DFT results

Formula  Symmetry  Functional  Remark  Mixing enthalpy with respect to P-3m1 Cs2CoS2F and P-3m1 Cs2CoSe2F [meV/atom]
Cs2CoSeSF  P3m1  r²SCAN+rVV10  doubtful: it includes the strain energy of another functional's geometry  2.642